Simulation summary

| crystal | space group | case | functional | remark | result | experiment |
|---|---|---|---|---|---|---|
| Mo1 Pt2 | No. 71 | -1.5% uniaxial strain parallel to [100] | PET-OMat-S (machine-learned potential) | without LO-TO splitting | highest optical phonon frequency at Γ 180 cm⁻¹ | - |
| Mo1 Pt1 | No. 123 | - | DFT-r2SCAN | - | lowest zone-center optical phonon frequency (negative if imaginary) 129.4 cm⁻¹ | - |
| Ba1 Li2 Pd1 | No. 166 | lattice parameters set to BaPdAg$_2$ values | DFT-PBEsol | - | N(E) within ~0.2 eV of E$_F$ 0.649 states/eV per atom; mean Fermi velocity ⟨v$_F$⟩ 3.192 10⁵ m/s; intraband plasma frequency ω$_p$ (isotropic average) 3.019 eV; in-plane Drude plasma frequency 3.003 eV; bare c-axis plasma frequency ω$_p$,c 3.052 eV; bulk resistivity × MFP, directional mean 25.83 10⁻¹⁶ Ω m² | - |
| Se1 Sn2 Te1 | No. 59 | - | SevenNet-l3i5 (machine-learned potential) | - | volume per atom 30.6 Å³ per atom | - |
| digallium tritelluride | No. 109 | (001)-plane biaxial strain: +1.5%, cell clamped out of plane | HISS | - | computed smallest valence-to-conduction band gap at the same k-point 2.141 eV | - |
| RbAlSi | P63/mmc | - | PET-OMat-S+D3(BJ) (machine-learned potential) | without LO-TO splitting | highest optical phonon frequency at Γ 435 cm⁻¹ | - |
| Heusler HfNi$_2$Al | No. 225 | - | LAK | - | N(E) within ~0.2 eV of E$_F$ 0.686 states/eV per atom; mean Fermi velocity ⟨v$_F$⟩ 3.828 10⁵ m/s | - |
| L12 PtFe$_3$ | No. 221 | - | DFT-PBEsol | - | total magnetic moment per atom 2.04 Bohr magnetons per atom | saturation moment per atom = 2.2 μB (Cu3Au (L1_2) type, ordered, extrapolated to 0 K, magnetization) |
| Rh1 Sn1 Sr1 | No. 129 | - | r2SCAN+SOC | - | volume per atom 25.8 Å³ per atom | - |
| K1 Se4 Te1 Tl1 | No. 8 | - | MACE-MPA-0 (machine-learned potential) | - | volume per atom 31.8 Å³ per atom | - |
| Hf1 S2 Se2 Sn1 | No. 164 | -1.5% (0001) biaxial strain | rev-vdW-DF2 | - | strain energy per atom 4.817 meV atom⁻¹; mean in-plane normal stress in the tension-positive convention -2.023 GPa | - |
| α-boron | - | +2.25% uniaxial strain parallel to [11-20] | DFT-PBEsol | - | computed E$_g$ 1.41 eV | unstrained B (phase not stated): band gap = 1.56 eV |
| Ca1 Cu1 Ga1 Pd1 | No. 160 | - | PET-OMAD-S (machine-learned potential) | - | G$_{Hill}$ 25.05 GPa; Young's modulus (Voigt–Reuss–Hill average) 64.84 GPa; elastic tensor component C$_{11}$ 134.8 GPa; elastic tensor component C$_{12}$ 62.74 GPa; elastic tensor component C$_{13}$ 22.65 GPa; elastic tensor component C$_{33}$ 54.48 GPa | - |
| Hg2 S1 Se3 Te2 | No. 8 | -0.75% (001) biaxial strain | r2SCAN+D3(BJ) | without LO-TO splitting | highest optical phonon frequency at Γ 305 cm⁻¹ | - |
| Al1 As1 H1 Na1 | No. 186 | under 9 GPa pressure | DFT-PBEsol | - | lowest zone-center optical phonon frequency (negative if imaginary) 86.98 cm⁻¹; average ε$_∞$ 7.164; long-wavelength refractive index n$_∞$ averaged over polarisation directions 2.677; birefringence Δn (n$_e$ − n$_o$) -0.406 | - |
| Al4N3P | P3m1 | on the lattice of Ga4N3P | MS1 | - | N(E) within ~0.2 eV of E$_F$ 0.037 states/eV per atom | - |
| Co1 Si1 Sn1 | No. 216 | - | DFT-PBEsol | - | Debye temperature Θ$_D$ from the average sound velocity 319.6 K | - |
| Cd1 In1 La1 Sr1 | No. 216 | - | DFT-PBEsol | - | volume per atom 30.4 Å³ per atom | - |
| Au2 Pt1 | No. 164 | - | DFT-PBEsol | - | volume per atom 16.3 Å³ per atom | - |
| SrMgIn2Al | I-4m2 | - | DFT-PBEsol | - | ρ(300 K) 17.3 μΩ cm | - |
| MgZnSSe | Pmm2 | at 0.5 GPa | DFT-r2SCAN | - | lattice constant a 3.970 angstrom; b 4.005 angstrom; unit-cell parameter c 5.664 angstrom; calculated density 3.700 g/cm³; mean NN distance 2.406 angstrom; distance from selenium to the closest atom in its first coordination shell 2.447 angstrom | - |
| ScZnGaSi | Pmmm | - | DFT-HSE06 | - | computed E$_g$ 0.00 eV | - |
| Zr2S | P63/mmc | - | HSE12 | without LO-TO splitting | highest optical phonon frequency at Γ 335 cm⁻¹ | - |
| Pb1 S4 Te1 Zn4 | No. 160 | - | MACE-MPA-0 (machine-learned potential) | without LO-TO splitting | highest optical phonon frequency at Γ 294 cm⁻¹ | - |